compound; case; theory; newly formed Ge–Cl bond distance in the product state [Å]
Ge(100)-(2×1), with one H on each dimer atom; etch step (*Ge)2(*GeH)Ge• + CH3Cl(g) → (*Ge)2(*GeH)GeCl + CH3(g) (the dangling bond taking Cl from CH3Cl), 1.28 nm² cell; r2SCAN+rVV10; 2.19